Calculated properties

r²SCAN predicts that Ca4Ti4GeSi3O20 (P1) has a silicon 3p occupation number per atom of 0.9, a mean energy of the filled silicon 3p states measured from the valence band edge of -4.03 eV, an oxygen 2p occupation number per atom of 5.1 and a mean energy of the filled oxygen 2p states measured from the valence band edge of -2.26 eV.

r²SCAN predicts that CuZrVS4 (Imma, No. 74) has a shortest Cu–S bond length of 2.27 Å, a shortest V–S bond length of 2.45 Å and a shortest Zr–S bond length of 2.55 Å.

r²SCAN predicts that Hf2V3Ga4 (P21/c, No. 14) has a ρ × λ (worst axis) of 63.5 ×10⁻¹⁶ Ω m² and a spin polarization of the current of -70 %.

r²SCAN gives Sr3Ru4Ga4 (I-43m) a Drude plasma energy ħΩ_p of 1.54 eV, an rms Fermi velocity ⟨v_F²⟩^(1/2) of 2.69 ×10⁵ m/s and a ρλ of 58.9 ×10⁻¹⁶ Ω m².

r2SCAN+rVV10 gives C16H20O3 (P-1, No. 2) an electron band mass of 6.50 m_e.

r2SCAN+U gives LaNi2O4 (C2/c) an E_form of -1.97 eV atom⁻¹.

r²SCAN gives Ca2RhGe2 (C2/m, No. 12) an EFG tensor eigenvalue Vzz for Rh of -5.28 ×10²¹ V/m² and a (Vxx − Vyy)/Vzz at the Rh site of 0.27.

r2SCAN+rVV10 predicts that LiBaLaBr6 (P-31c, No. 163) has an E above hull of 90 meV per atom, an energy of cohesion of 4.06 eV atom⁻¹ and a density ρ of 3.99 g cm⁻³.